Computed values

orthorhombic Al4AsNP2 (Pmm2), neutral vacant P site (VP) (site 1 of 2), 32-atom host supercell / SCAN (remark: doubtful: the moment doesn't fit the electron count, so bands are partly filled on this k-mesh) / net spin moment of the cell 0.853 μB / largest spin moment on one atom 0.057 μB
tetragonal MoTa (I4/mmm), Nb incorporated on the Ta sublattice (NbTa) (8-fold site), substitution level 1/16 / PET-OMAD-S (machine-learned potential) / substitution energy 0.09 eV
orthorhombic NbNiRh (100) (Amm2), 17.3 Å slab / MS0 / density of states within about 0.2 eV of the Fermi level 0.630 states/eV per atom
orthorhombic Rh2V (001) (Pnma), 15.3 Å slab / PBEsol / work function 4.46 eV
monoclinic GaCl (gallium(I) chloride) (C2/m), nanosheet, 1 ML / LDA / hole mass (harmonic mean over directions) 0.097 m_e
hexagonal AsCaPt (P-6m2), neutral Pt-on-As antisite (PtAs), 24 atoms per supercell, pure elements as reference / PET-OMAD-S (machine-learned potential) / defect formation energy 1.38 eV
tetragonal Cu2NiPd3 (110) (P4/mmm), 4.1 Å slab / PBEsol / work function 5.15 eV
tetragonal CoRh4V4 (001) (I4/mmm), 7.3 Å slab / PBEsol / work function 4.56 eV
tetragonal PtTaZn2 (P4mm) / HSE03+SOC / calculated band gap 0.00 eV
SrAuAg2 (R3m) / r2SCAN / density of states within about 0.4 eV of the Fermi level 0.309 states/eV per atom
tetragonal AlInNi2Pd2Ti2 (P-4m2), neutral vacant Pd site (VPd), 32 atoms per supercell, pure elements as reference / HSE06 (remark: doubtful: it includes the strain energy of another functional's geometry) / defect formation energy 1.86 eV
orthorhombic N2Ti4Zn (Cmcm), neutral vacant Zn site (VZn), 42 atoms per supercell, pure elements as reference / r2SCAN / defect formation energy 1.69 eV